| Compound | Space group | Case | Method | Remark | Result |
|---|---|---|---|---|---|
| Rh2Co (10-10) surface | P-3m1, No. 164 | 6.8-Å-thick slab | HSE06 hybrid DFT | - | theoretical energy band gap 0.00 eV |
| Ti4AlSiC2 | P-6m2, No. 187 | neutral missing titanium atom (site 1 of 2), supercell size: 32 atoms, reference: pure elements | GGA-PBEsol | - | formation enthalpy 5.53 eV |
| Hf4GaSi | I422, No. 97 | - | OFR2 | - | atomic volume 18.7 Å³/atom |
| Mg2Zn2Al (100) surface | P4/mbm, No. 127 | 13.2-Å-thick slab | HSEsol | - | near-Fermi-level density of states (DOS, window half-width ≈ 0.2 eV) 0.361 states/eV per atom |
| ordered Zr0.5Ti0.5SeTe | P2/m, No. 10 | free-standing 2D crystal, 2 layers thick | DFT-LDA | - | near-Fermi-level density of states (DOS, window half-width ≈ 0.2 eV) 0.293 states/eV per atom |
| YSc4AlN6 | Pmm2 | - | DD-RSH-CAM | - | theoretical widest band gap in the vicinity of the Fermi level 1.341 eV; theoretical energy of the lowest unoccupied state relative to the highest occupied state 1.341 eV |
| CuZnAs (0001) surface | P-3m1, No. 164 | 7.2-Å-thick slab | WC | doubtful: it includes the strain energy of another functional's geometry | surface energy γ 0.47 J/m2 |
| Ti2NiAl3 (10-10) surface | P63/mmc, No. 194 | 8.8-Å-thick slab | HSE06 hybrid DFT | doubtful | work function Φ 4.05 eV |
| WCu4 | C2/m, No. 12 | - | PET-OMat-S (machine-learned potential) | - | atomic volume 13.1 Å³/atom |
| MgCdI4 | P2/m | - | DFT-LDA | - | atomic volume 32.9 Å³/atom |
| L21 TmAg2In (110) surface | - | 9.7-Å-thick slab | GGA-PBEsol | - | near-Fermi-level density of states (DOS, window half-width ≈ 0.2 eV) 2.813 states/eV per atom; maximum site-projected spin moment 1.328 μ_B |
| TeO3 | P6322, No. 182 | tantalum incorporated on the tellurium sublattice, 1/12 substitution | r2SCAN+D3(BJ)-ATM | - | ΔE_sub -5.87 eV |